First-principles data

At the optB88-vdW//rev-vdW-DF2 level, the reaction HI* → H* + I* on Ru(0001) precovered with 1.9 (MeCp) per nm² (surface cell area 1.59 nm²) (remark: the same calculation in rev-vdW-DF2 missed its lab check on clean surfaces' barriers; the clean surface's value is doubtful; the clean surface's cell may differ in width) shows a change in transition-state energy from the clean surface, with both energies relative to the gas of 0.21 eV.
According to HISS, Zr on Ga's site next to a vacancy of Ga in β-Ga2O3 (C2/m) (on the Ga site with 4 O neighbours at a mean 1.84 Å and the Ga site with 4 O neighbours at a mean 1.84 Å, net spin 2 μB at charge +2 and 1 μB at charge +1) (remark: the same atoms are lower as another defect; one charge is never the lowest (negative U); the pair isn't bound at some charges; one vibration describes it poorly; such values missed their lab check) has a Huang–Rhys S of the final charge state +2 after a vertical transition at the geometry of charge state +1 of 75, an energy of the effective phonon mode at charge +2, 1D configuration coordinate for the +2/+1 transition of 20 meV, a Huang–Rhys S of the final charge state +1 after a vertical transition at the geometry of charge state +2 of 82, an energy of the effective phonon mode at charge +1, 1D configuration coordinate for the +2/+1 transition of 31 meV and a luminescence band width at 0 K for capture of an electron by the defect with charge +2 of 0.53 eV.